Simulation summary

V_O near the HfO₂/GaAs(110) interface, a-HfO₂, 3.2 Å from interface 1 = upper GaAs(110) surface in contact with HfO₂, 4×Hf coordination by TASK (remark: one site in one model; the same calculation in HSE06 missed its lab check) -> trap energy E_T − E_V for the +1/0 transition, with respect to the GaAs valence band 0.53 eV